Simulation summary

* reaction MoH2(cyclo[CCHCHCHCH])(Cp)* → MoH2(Cp)* + cyclo[CCHCHCHCH]* on Mo(321): harmonic transition-state theory on optB88-vdW//rev-vdW-DF2 (remark: the same calculation in rev-vdW-DF2 missed its lab check on barriers) log10 of the forward rate constant in s⁻¹ (200 °C) 8.5, log10 of the forward rate constant in s⁻¹ (300 °C) 9.3, log10 of the forward rate constant in s⁻¹ (400 °C) 9.9, log10 of the backward rate constant in s⁻¹ (300 °C, per site at unit coverages) 4.7
* H-elimination step cyclo[CH$_2$CH$_2$CH$_2$CH$_2$CH$_2$CH$_2$CH$_2$CH]* → cyclo[CH$_2$CH$_2$CH$_2$CH$_2$CH$_2$CH$_2$CHCH]* + H* on an Cu(111) slab: harmonic transition-state theory on r2SCAN+rVV10//rev-vdW-DF2 (remark: the same calculation in rev-vdW-DF2 missed its lab check on barriers) log10 of the forward rate constant in s⁻¹ (200 °C) 9.1, log10 of the forward rate constant in s⁻¹ (300 °C) 9.8, log10 of the forward rate constant in s⁻¹ (400 °C) 10.4, log10 of the backward rate constant in s⁻¹ (300 °C, per site at unit coverages) 5.5
* reaction Al(acac)(CH3)2* → Al(CH3)2* + acac* on Ru(10-15), acac: acetylacetonate: harmonic transition-state theory on optB88-vdW//rev-vdW-DF2 (remark: the same calculation in rev-vdW-DF2 missed its lab check on barriers; only an estimate, as no saddle converged; further bonds break past the saddle) log10 of the forward rate constant in s⁻¹ (200 °C) 12.3, log10 of the forward rate constant in s⁻¹ (300 °C) 12.7, log10 of the forward rate constant in s⁻¹ (400 °C) 12.9, log10 of the backward rate constant in s⁻¹ (300 °C, per site at unit coverages) 10.0, log10 of the reaction probability per collision from the gas (300 °C) 0.0
* surface step SiIOH(ads) → OH(ads) + SiI(ads) on CsCl-structured RuSi(110) with mixed Ru/Si termination: harmonic transition-state theory on optB88-vdW//rev-vdW-DF2 (remark: the same calculation in rev-vdW-DF2 missed its lab check on barriers; the saddle has no imaginary mode on a rigid slab) log10 of the forward rate constant in s⁻¹ (200 °C) 2.1, log10 of the forward rate constant in s⁻¹ (300 °C) 3.8, log10 of the forward rate constant in s⁻¹ (400 °C) 5.0, log10 of the backward rate constant in s⁻¹ (300 °C, per site at unit coverages) 9.2
* PF$_2$(ads) → PF(ads) + F(ads) on hexagonal MoSi$_2$(10-11) (Si termination): harmonic transition-state theory on optB88-vdW//rev-vdW-DF2 (remark: the same calculation in rev-vdW-DF2 missed its lab check on barriers; the surface itself rearranges) log10 of the forward rate constant in s⁻¹ (200 °C) 6.1, log10 of the forward rate constant in s⁻¹ (300 °C) 7.2, log10 of the forward rate constant in s⁻¹ (400 °C) 8.1, log10 of the backward rate constant in s⁻¹ (300 °C, per site at unit coverages) 3.8
* SiClF$_2$* → SiClF* + F* on the Si/Ti-terminated C54-TiSi$_2$(131) surface (lattice parameters a < b < c): harmonic transition-state theory on RPBE//rev-vdW-DF2 log10 of the forward rate constant in s⁻¹ (200 °C) 8.4, log10 of the forward rate constant in s⁻¹ (300 °C) 9.1, log10 of the forward rate constant in s⁻¹ (400 °C) 9.6, log10 of the backward rate constant in s⁻¹ (300 °C, per site at unit coverages) 4.4
* cyclo[C(C)CCHCHCH]* → CCHCHCHCC* on Rh(211): harmonic transition-state theory on optB88-vdW//rev-vdW-DF2 (remark: the same calculation in rev-vdW-DF2 missed its lab check on barriers) log10 of the forward rate constant in s⁻¹ (200 °C) 5.8, log10 of the forward rate constant in s⁻¹ (300 °C) 7.2, log10 of the forward rate constant in s⁻¹ (400 °C) 8.1, log10 of the backward rate constant in s⁻¹ (300 °C) 2.9
* dissociation step *CCHCH(C)O → *CCHCHO + *C on the (111) facet of Ir: harmonic transition-state theory on RPBE//rev-vdW-DF2 log10 of the forward rate constant in s⁻¹ (200 °C) 7.6, log10 of the forward rate constant in s⁻¹ (300 °C) 8.6, log10 of the forward rate constant in s⁻¹ (400 °C) 9.3, log10 of the backward rate constant in s⁻¹ (300 °C, per site at unit coverages) 0.4
* elementary step cyclo[CH(SiH$_2$)CHCHCHCH]_ads → Cp_ads + SiH$_2$_ads at the silicon-terminated CoSi$_2$(111) surface: harmonic transition-state theory on r2SCAN+rVV10//rev-vdW-DF2 (remark: the same calculation in rev-vdW-DF2 missed its lab check on barriers) log10 of the forward rate constant in s⁻¹ (200 °C) 10.3, log10 of the forward rate constant in s⁻¹ (300 °C) 10.8, log10 of the forward rate constant in s⁻¹ (400 °C) 11.1, log10 of the backward rate constant in s⁻¹ (300 °C, per site at unit coverages) 8.1
* *CHOH → *HCO + *H on Al$_3$Ti(110) (Al-terminated): harmonic transition-state theory on RPBE//rev-vdW-DF2 log10 of the forward rate constant in s⁻¹ (200 °C) 6.7, log10 of the forward rate constant in s⁻¹ (300 °C) 7.7, log10 of the forward rate constant in s⁻¹ (400 °C) 8.4, log10 of the backward rate constant in s⁻¹ (300 °C, per site at unit coverages) 2.9
* splitting of TiH(NH)F* into TiHF* + NH* on the mixed nitrogen/titanium-terminated TiN(100) surface: harmonic transition-state theory on rev-vdW-DF2 (remark: this method missed its lab check on barriers; the saddle has no imaginary mode on a rigid slab) log10 of the forward rate constant in s⁻¹ (200 °C) -14.8, log10 of the forward rate constant in s⁻¹ (300 °C) -9.9, log10 of the forward rate constant in s⁻¹ (400 °C) -6.5, log10 of the backward rate constant in s⁻¹ (300 °C, per site at unit coverages) 8.6
* the reaction CH3NH2* → CH2NH2* + H* on Mo/N-terminated β-Mo2N(001): harmonic transition-state theory on RPBE//rev-vdW-DF2 log10 of the forward rate constant in s⁻¹ (200 °C) 2.2, log10 of the forward rate constant in s⁻¹ (300 °C) 3.9, log10 of the forward rate constant in s⁻¹ (400 °C) 5.1, log10 of the reaction probability per collision from the gas (300 °C) -7.1
* the reaction OOH* → OH* + O* on W(110): harmonic transition-state theory on optB88-vdW//rev-vdW-DF2 (remark: the same calculation in rev-vdW-DF2 missed its lab check on barriers; the saddle is mainly another motion than the bond's breaking) log10 of the forward rate constant in s⁻¹ (200 °C) 12.2, log10 of the forward rate constant in s⁻¹ (300 °C) 12.2, log10 of the forward rate constant in s⁻¹ (400 °C) 12.2, log10 of the backward rate constant in s⁻¹ (300 °C, per site at unit coverages) -34.2
* AlH$_3$ + CuI → AlH$_3$I + Cu reaction with all species adsorbed on Al-terminated θ-CuAl$_2$(001): harmonic transition-state theory on optB88-vdW//rev-vdW-DF2 (remark: the same calculation in rev-vdW-DF2 missed its lab check on barriers) log10 of the forward rate constant in s⁻¹ (200 °C, per site at unit coverages) 7.1, log10 of the forward rate constant in s⁻¹ (300 °C, per site at unit coverages) 8.1, log10 of the forward rate constant in s⁻¹ (400 °C, per site at unit coverages) 8.9
* reaction TaH2(Cp)* → TaH(Cp)* + H* on N-terminated ε-TaN(10-11): harmonic transition-state theory on RPBE//rev-vdW-DF2 (remark: the barrier may be too low, as DFT didn't follow the whole path) log10 of the forward rate constant in s⁻¹ (200 °C) 6.8, log10 of the forward rate constant in s⁻¹ (300 °C) 8.0, log10 of the forward rate constant in s⁻¹ (400 °C) 8.8, log10 of the backward rate constant in s⁻¹ (300 °C, per site at unit coverages) 7.7